Simulation summary

Sr2La2O5 (Cmce), Ba substituting for La, 1 in 8
functional: r2SCAN+D3(BJ)-ATM
substitution energy E_sub: 4.33 eV

Ga2GeO5 (Pnnm, #58), Nb at the Ge position, 1 in every 4 substituted
functional: CAM-B3LYP
remark: doubtful
calculated widest DOS gap near the Fermi level E_F: 3.836 eV

Ge7Si6Sn3 (R3m, #160), neutral Si monovacancy (site 1 of 6), 48-atom host supercell, chemical potentials taken from the elemental phases
functional: MACE-MPA-0 (machine-learned potential)
formation energy E_f: 2.06 eV

Ga3Al3P2As4 (Pmm2), Ge substituting for Ga (next to 3 As and 1 P), 1 in 6
functional: HSE06
calculated widest DOS gap near the Fermi level E_F: 1.415 eV
calculated occupied-unoccupied gap: 0.000 eV